rev-vdW-DF2 predicts that CoH(PF3)4 adsorbed on Co/Si-terminated CoSi(100) precovered with 5.1 P per nm² (1.56 nm² cell) has a longest Co-P bond length within the adsorbate of 2.08 Å, a longest F-P bond length within the adsorbate of 1.58 Å and a Co-H bond length within the adsorbate of 1.50 Å.